Simulation summary

With rev-vdW-DF2, we obtain for the CH3C(CH3)O* + O* → CH3C(CH2)O* + OH* step on the (0001) surface of Ru (remark: this method missed its lab check; the barrier may be too low, as DFT didn't follow the whole path) an energy barrier measured from the isolated adsorbed reactants of 0.97 eV. With optB88-vdW//rev-vdW-DF2, we obtain for the elementary step acac* + O* → CH3C(O)CC(CH3)O* + OH* on the (111) surface of iridium (acac: acetylacetonate) (remark: the same calculation in rev-vdW-DF2 missed its lab check) an energy barrier measured from the isolated adsorbed reactants of 0.83 eV. With RPBE//rev-vdW-DF2, we obtain for the reaction MoHO2Br* + H* → MoO2Br* + H2* on Mo(110) an energy barrier measured from the isolated adsorbed reactants of 1.12 eV. With r2SCAN+rVV10//rev-vdW-DF2, we obtain for the reaction Ti(N(CH3)2)2* + H* → Ti(N(CH3)2)* + HN(CH3)2* on Al-terminated γ-TiAl(110) (remark: the same calculation in rev-vdW-DF2 missed its lab check; the energy of spin polarization is rev-vdW-DF2's; the saddle is only one stage's, and another may be higher; DFT didn't follow the whole path; the slab's lower magnetic state isn't used) an energy barrier measured from the isolated adsorbed reactants of 1.83 eV. With r2SCAN+rVV10//rev-vdW-DF2, we obtain for the Mo(NH)F2(a) + H(a) → Mo(NH)F(a) + HF(a) step on a β-Mo2N(001) slab with both Mo and N in the terminating layer (remark: the same calculation in rev-vdW-DF2 missed its lab check) an energy barrier measured from the isolated adsorbed reactants of 1.65 eV. Calculations on the C2H5* + O* → CH3CH* + OH* step on the (211) surface of Rh with rev-vdW-DF2 (remark: this method missed its lab check) yield an energy barrier measured from the isolated adsorbed reactants of 1.15 eV.